r2SCAN ΔSCF on r2SCAN+rVV10 geometries run on Ru(0001) with a quarter monolayer of atomic oxygen adsorbed at hcp hollows in a (2×2) arrangement, Cr atom (bonded to 6 C, and to 3 Ru of the surface) of intact adsorbed Cr(CO)6, at a coverage of 0.99/nm² (remark: not checked against measurements; at best metastable, as a reacted form is lower; less sure for a transition metal in a compound) finished: shift in Cr 2p3/2 core ionisation energy (binding energy plus adsorbate-free surface work function) relative to chromium attached to 6 C in Cr(CO)₆ gas = -2.00 eV, initial-state Cr 2p3/2 binding energy shift (vs. Cr bound to 6 C in gaseous Cr(CO)₆, work function of the adsorbate-free surface added) = 0.62 eV, final-state (FS) term of the Cr 2p3/2 CLS (ref. Cr bound to 6 C in Cr(CO)₆ gas, adsorbate-free surface WF added) = -2.62 eV